First-principles data

At the transition-state theory on r2SCAN+rVV10 level, the reaction MoO2Cl2 → MoO2Cl* + Cl* at a full inhibitor layer of (dimethylamino)trimethylsilane (bound by SiMe3(NMe2) + F* → C2H6N* + SiC3H9F; 2.5 per nm²) on fluorine-functionalized amorphous HfO2 at a coverage of 6.7 F/nm² (surface cell area 1.19 nm², p = 10 Pa) (remark: not checked against measurements; from a constrained structure, not a true saddle; one patch of a glass that a learned potential made; the slab has a lower form; with estimated vibrations) shows a log10(A / s⁻¹) for the reaction from the adsorbed state at 400 °C of 13.2 and a log10 of the forward rate constant from the adsorbed state (s⁻¹) at 400 °C of 9.3. At the transition-state theory on r2SCAN+rVV10 level, the reaction [C6H3N3]H* + RuO4 → [C6H3N3]ORuO2(OH)* at a full inhibitor layer of benzotriazole (bound by benzotriazole → C6H4N3* + ½ H2; 5.0 per nm²), less one molecule per cell, on bare TiN(100) (1.78 nm² cell, gas at 10 Pa) (remark: not checked against measurements; the adsorbed precursor is ionized, so this holds only at about one per cell; with estimated vibrations) shows a log10(A / s⁻¹) for the reaction from the adsorbed state at 250 °C of 10.8 and a log10 of the forward rate constant from the adsorbed state (s⁻¹) at 250 °C of 1.6. At the transition-state theory on r2SCAN+rVV10 level, the reaction CoCp(CO)2 → Co(C5H5)(CO)* + CO (CoCp(CO)2 = dicarbonyl(cyclopentadienyl)cobalt) at a full inhibitor layer of bis(dimethylamino)dimethylsilane (bound by SiMe2(NMe2)2 + H* → SiC4H12N* + C2H7N; 2.1 per nm²) on amorphous SiO2 with 4.1 OH per nm² (1.45 nm² cell, gas at 10 Pa) (remark: not checked against measurements; its electronic state is in doubt; one patch of a glass that a learned potential made; the slab has a lower form; with estimated vibrations) shows a log10(A / s⁻¹) for the reaction from the adsorbed state at 250 °C of 13.1 and a log10 of the forward rate constant from the adsorbed state (s⁻¹) at 250 °C of -7.9. At the transition-state theory on r2SCAN+rVV10 level, the reaction MoO2Cl2 → MoO2Cl* + Cl* at a full inhibitor layer of hexanethiol (bound by HexSH → C6H13S* + ½ H2; 5.9 per nm²), less one molecule per cell, on bare Mo(110) (1.54 nm² cell, gas at 10 Pa) (remark: not checked against measurements; from a constrained structure, not a true saddle; the adsorbed precursor is ionized, so this holds only at about one per cell; the inhibitors move aside, over an unknown barrier; the rate leaves out the wait in a deeper state, so may be far too fast; the reference layer relaxed to a lower form; the top may be a constrained point on the way into the layer; with estimated vibrations) shows a log10(A / s⁻¹) for the reaction from the adsorbed state at 400 °C of 12.2 and a log10 of the forward rate constant from the adsorbed state (s⁻¹) at 400 °C of 6.5. At the transition-state theory on r2SCAN+rVV10 level, the reaction Ru(C5H5)Et(CO)* + H2 → Ru(C5H5)Et(CO)(H2) (which leaves the surface, with the co-reactant's H-H bond parted) on AlN(0001), with NH2 on three in four of the top Al atoms and NH3 on the rest, carrying the product of RuCpEt(CO)2 → Ru(C5H5)Et(CO)* + CO (1.00 nm² cell, gas at 10 Pa) (remark: not checked against measurements; the polar slab has an unscreened field; the precursor's own reaction is doubtful) shows a log10(A / s⁻¹) for the reaction from the adsorbed state at 250 °C of 12.4 and a log10 of the forward rate constant from the adsorbed state (s⁻¹) at 250 °C of 6.0. At the transition-state theory on r2SCAN+rVV10 level, the reaction Ru(tmm)(CO)3 → Ru(tmm)(CO)2* + CO* (Ru(tmm)(CO)3 = tricarbonyl(trimethylenemethane)ruthenium) at a full inhibitor layer of aniline (bound by aniline → C6H6N* + ½ H2; 5.4 per nm²), less one molecule per cell, on bare Cu(111) (1.48 nm² cell, gas at 10 Pa) (remark: not checked against measurements; a surface atom is drawn up, over an unknown barrier; from a constrained structure, not a true saddle; with estimated vibrations) shows a log10(A / s⁻¹) for the reaction from the adsorbed state at 250 °C of 12.6 and a log10 of the forward rate constant from the adsorbed state (s⁻¹) at 250 °C of -19.7. According to transition-state theory on r2SCAN+rVV10, the reaction [C4H9S]* + Ru(EtCp)2 → EtCp* + [C4H9S]Ru(EtCp) (Ru(EtCp)2 = bis(ethylcyclopentadienyl)ruthenium) at a full inhibitor layer of butanethiol (bound by BuSH → C4H9S* + ½ H2; 5.3 per nm²) on O-precovered W(110) (θ = 0.5 ML, threefold hollows, 2×1 structure) (surface cell area 1.70 nm², p = 10 Pa) (remark: not checked against measurements; an inhibitor lifts off the surface, over an unknown barrier; from a constrained structure, not a true saddle; with estimated vibrations) has a log10(A / s⁻¹) for the reaction from the adsorbed state at 250 °C of 13.5 and a log10 of the forward rate constant from the adsorbed state (s⁻¹) at 250 °C of -51.8. According to transition-state theory on r2SCAN+rVV10, the reaction O-[C4H12NSi]* + MoCl5 → O-MoCl4* + [C4H12NSi]Cl at a full inhibitor layer of bis(dimethylamino)dimethylsilane (bound by SiMe2(NMe2)2 + H* → SiC4H12N* + C2H7N; 2.0 per nm²), less one molecule per cell, on amorphous MoO3 with an OH density of 4.1 nm⁻², as a model of native Mo oxide (surface cell area 1.46 nm², p = 10 Pa) (remark: not checked against measurements; an unconfirmed saddle; one patch of a glass that a learned potential made; with estimated vibrations) has a log10(A / s⁻¹) for the reaction from the adsorbed state at 400 °C of 13.2 and a log10 of the forward rate constant from the adsorbed state (s⁻¹) at 400 °C of 0.1. At the transition-state theory on r2SCAN+rVV10 level, the reaction N-H* + MoO2Cl2 → N-MoOCl2(OH)* on silicon (100)-(2×1) surface in which every dimer carries one NH2 group and one hydrogen atom (NH2 always on the same side of the row) (surface cell area 1.18 nm², p = 10 Pa) (remark: this method missed its lab check on sticking probabilities; a spin crossing wasn't calculated; other bonds change too; the saddle may be that of another motion) shows a log10(A / s⁻¹) for the reaction from the adsorbed state at 250 °C of 12.6 and a log10 of the forward rate constant from the adsorbed state (s⁻¹) at 250 °C of 7.8. At the transition-state theory on r2SCAN+rVV10 level, the reaction MoCl5 → MoCl4* + Cl* at a full inhibitor layer of phenylphosphonic acid (bound by PhPO3H2 + OH* → PC6H6O3* + H2O; 3.6 per nm²) on amorphous Al2O3 with 7.2 OH per nm² (1.11 nm² cell, gas at 10 Pa) (remark: not checked against measurements; a higher saddle may lie on the way; an unconfirmed saddle; one patch of a glass that a learned potential made; the slab has a lower form; with estimated vibrations) shows a log10(A / s⁻¹) for the reaction from the adsorbed state at 400 °C of 10.3 and a log10 of the forward rate constant from the adsorbed state (s⁻¹) at 400 °C of -11.0. According to transition-state theory on r2SCAN+rVV10, the reaction Ru(tmm)(CO)3 → Ru(tmm)(CO)2* + CO* (Ru(tmm)(CO)3 = tricarbonyl(trimethylenemethane)ruthenium) at a full inhibitor layer of acetone (bound by acetone → C3H5O* + ½ H2; 4.4 per nm²), less one molecule per cell, on bare Ru(0001) surface (surface cell area 1.57 nm², p = 10 Pa) (remark: not checked against measurements; a lower path may exist; from a constrained structure, not a true saddle; the inhibitors move aside, over an unknown barrier; the rate leaves out the wait in a deeper state, so may be far too fast; the top may be a constrained point on the way into the layer; with estimated vibrations) has a log10(A / s⁻¹) for the reaction from the adsorbed state at 250 °C of 12.8 and a log10 of the forward rate constant from the adsorbed state (s⁻¹) at 250 °C of 7.4. According to transition-state theory on r2SCAN+rVV10, the reaction O-[C3H9Si]* + Hf(NMe2)4 → O-Hf(NMe2)3* + [C3H9Si]NMe2 (Hf(NMe2)4 = tetrakis(dimethylamido)hafnium) at a full inhibitor layer of (dimethylamino)trimethylsilane (bound by SiMe3(NMe2) + H* → SiC3H9* + C2H7N; 2.8 per nm²), less one molecule per cell, on hydroxylated w-ZnO(0001) with 5.6 bridging OH nm⁻² (surface cell area 1.44 nm², p = 10 Pa) (remark: not checked against measurements; an unconfirmed saddle; the polar slab has an unscreened field; with estimated vibrations) has a log10(A / s⁻¹) for the reaction from the adsorbed state at 250 °C of 13.1 and a log10 of the forward rate constant from the adsorbed state (s⁻¹) at 250 °C of -1.5. According to transition-state theory on r2SCAN+rVV10, the reaction Hf(NMe2)4 → Hf(NMe2)3* + NMe2* (Hf(NMe2)4 = tetrakis(dimethylamido)hafnium) at a full inhibitor layer of aniline (bound by aniline → C6H6N* + H*; 3.6 per nm²), less one molecule per cell, on CoSi2(111) (bare, Si-Co-Si termination) (surface cell area 1.10 nm², p = 10 Pa) (remark: not checked against measurements; from a constrained structure, not a true saddle; with estimated vibrations) has a log10(A / s⁻¹) for the reaction from the adsorbed state at 250 °C of 7.4 and a log10 of the forward rate constant from the adsorbed state (s⁻¹) at 250 °C of -16.5. At the transition-state theory on r2SCAN+rVV10 level, the reaction MoO2Cl2 → MoO2Cl* + Cl* at a full inhibitor layer of acetylacetone (enol) (bound by Hacac + OH* → C5H7O2* + H2O; 2.8 per nm²) on wurtzite-type CoO(0001) surface with a bridging OH coverage of 5.7 nm⁻² (model of the native oxide of Co) (surface cell area 1.40 nm², p = 10 Pa) (remark: not checked against measurements; a lower path may exist; from a constrained structure, not a true saddle; its electronic state is in doubt; the top may be a constrained point on the way into the layer; with estimated vibrations) shows a log10(A / s⁻¹) for the reaction from the adsorbed state at 400 °C of 13.8 and a log10 of the forward rate constant from the adsorbed state (s⁻¹) at 400 °C of -0.5. At the transition-state theory on r2SCAN+rVV10 level, the reaction Ru(EtCp)(dmpd) → C14H19Ru* + H* (by C-H scission; Ru(EtCp)(dmpd) = (2,4-dimethylpentadienyl)(ethylcyclopentadienyl)ruthenium) on amorphous WO3 with 4.1 × 10¹⁴ OH/cm² (model of W native oxide) (surface cell area 1.46 nm², p = 10 Pa) (remark: this method missed its lab check on sticking probabilities; an upper limit; from a constrained structure, not a true saddle; one patch of a glass that a learned potential made; with estimated vibrations) shows a log10(A / s⁻¹) for the reaction from the adsorbed state at 250 °C of 12.9 and a log10 of the forward rate constant from the adsorbed state (s⁻¹) at 250 °C of -9.5. According to transition-state theory on r2SCAN+rVV10, the reaction Ru(EtCp)2 → C14H17Ru* + H* (by C-H scission; Ru(EtCp)2 = bis(ethylcyclopentadienyl)ruthenium) at a full inhibitor layer of bis(dimethylamino)dimethylsilane (bound by SiMe2(NMe2)2 + H* → SiC4H12N* + C2H7N; 1.9 per nm²), less one molecule per cell, on disordered RuO2 layer on Ru(0001), with 3.8 OH per nm² (a model of ruthenium's native oxide) (1.57 nm² cell, gas at 10 Pa) (remark: not checked against measurements; an unconfirmed saddle; its electronic state is in doubt; one patch of a glass that a learned potential made; with estimated vibrations) has a log10(A / s⁻¹) for the reaction from the adsorbed state at 250 °C of 13.5 and a log10 of the forward rate constant from the adsorbed state (s⁻¹) at 250 °C of 3.9.